DFT results

## CaCu2Al in R-3m, on the lattice of BaCu2Al
r2SCAN meta-GGA results
bulk modulus: 28 GPa

## Al4As3Na4P in P1
EV93 results
hole mass (harmonic mean over directions): 0.660 m_e

## SnBi2PbO6 in R3
evGW0@r²SCAN results
theoretical band gap: 3.02 eV

## AuFSrTe in P4/nmm
GGA-PBEsol results
lowest optical phonon at the zone centre (negative if imaginary): 42.36 cm⁻¹